Simulation summary

Calculations on Fe2OF3 [C2/m, no. 12] with r2SCAN+U yield an energy of formation of -2.23 eV/atom. Calculations on CrCaF7 [Imma, no. 74] with r2SCAN+U yield an energy of formation of -2.91 eV/atom. Calculations on Ca3Mn2Bi2Te2 [R-3m] with r2SCAN meta-GGA yield an energy of formation of -1.08 eV/atom. With GGA-PBE, we obtain for GaIn2Os [P42/mnm, no. 136] an energy of formation of -0.06 eV/atom. Calculations on Fe3O2Br5 [Imm2, no. 44] with PBE+U yield an energy of formation of -0.86 eV/atom. Calculations on Tl2NiY [Cmcm, no. 63] with r2SCAN meta-GGA yield an energy of formation of -0.23 eV/atom. Calculations on Al3La2I12Br3 [R3, no. 146] with r2SCAN meta-GGA yield an energy of formation of -1.27 eV/atom. Calculations on BiPO4 [I41/amd] with r2SCAN+rVV10 yield an energy of formation of -2.11 eV/atom. In experiments on BiPO4 (monoclinic, P21/c), the formation enthalpy is -1173 kJ/mol.